Simulation summary

crystal & space group & system & theory & remark & result \\
\hline
PbSc$_2$RuO$_6$ & R3 & (0001) plane strained biaxially by -1% & r2SCAN & - & density of states within about 0.2 eV of the Fermi level 0.158 states/eV per atom; spin polarisation near the Fermi level -100 %; largest spin moment on one atom 1.265 μB; energy relative to the unstrained cell 2.089 meV/atom; mean in-plane stress, positive in tension -2.595 GPa \\
Ta2CSe2 & R-3m & - & r2SCAN+D3(BJ) & - & volume 17 Å³/atom \\
HfZrO4 & Pmmn & +0.75% shear strain between [010] and [100] & HSE06 & - & theoretical band gap 5.9 eV \\
Fe$_6$Co$_4$MnNi & C2/m & - & r2SCAN & - & formation energy -0.1 eV/atom \\
AgPbSeF & P4/nmm & (001) plane strained biaxially by -0.5% & r2SCAN+rVV10+SOC & - & energy relative to the unstrained cell 0.277 meV/atom; mean in-plane stress, positive in tension -0.447 GPa \\
Li$_2$PbGeSe$_4$ & I$\bar{4}$2m & - & GW (G0W0 from r2SCAN) & doubtful: the result may have an error that comes from the set-up or the analysis & theoretical band gap 2.2 eV \\
AuIn & I4$_1$/amd & - & PBEsol & - & density of states within about 0.2 eV of the Fermi level 0.400 states/eV per atom \\
KInC$_2$O$_6$ & R$\bar{3}$ & (0001) plane strained biaxially by +0.8% & HISS & - & volume 13 Å³/atom \\
zinc-blende MgSe & - & (110) plane strained biaxially by -2.25% & r2SCAN & doubtful & mean lattice thermal conductivity at 300 K 26.20 W/(m K); mean lattice thermal conductivity at 300 K with a single isotope of each element 28.76 W/(m K) \\
YAlO$_3$ & Imma & uniaxial [100] strain of -2% & r2SCAN & - & theoretical band gap 5.0 eV \\
Au$_2$AgZn & P4/mmm & P = 12 GPa & BLYP & doubtful: it relaxed to a cell whose proportions differ from the given one's by over 8%; without LO-TO splitting & highest zone-center phonon 193 cm-1 \\
Sb3AsO2S4 & Cm & - & rVV10 & - & volume 22 Å³/atom \\
Ti$_2$W & I4/mmm & biaxially strained by +3% in the (001) plane, cell otherwise fixed & PBEsol & without LO-TO splitting & highest zone-center phonon 264 cm-1 \\
K$_2$NaAu$_3$C$_6$ & C2/m & - & r2SCAN & - & hole mass (harmonic mean over directions) 0.747 m_e; highest zone-centre vibration of the computed cell 2030 cm⁻¹; energy of mixing from NaAuC2 and KAuC2 in the P4/mmm structure 13.22 meV/atom \\
Ca2SbAu & I4/mmm & - & r2SCAN & - & volume 26 Å³/atom \\
ordered In$_{0.8}$Ga$_{0.2}$Sb & Imm2 & - & PET-OMAD-S (machine-learned potential) & - & shear modulus (Hill average) 20.41 GPa; Young's modulus (Hill average) 52.55 GPa; Poisson's ratio (Hill average) 0.288; Vickers hardness (empirical estimate) 3.081 GPa; longitudinal speed of sound in a polycrystal 3.475 km/s; transverse speed of sound in a polycrystal 1.897 km/s \\